First-principles data

We ran PBE+D3(BJ) on a (10-10)-oriented surface of AgCaP [P-62m] (t_film = 6.0 Å) (remark: doubtful: it includes the strain energy of another functional's geometry) and found that its specific surface energy is 1.42 J m⁻².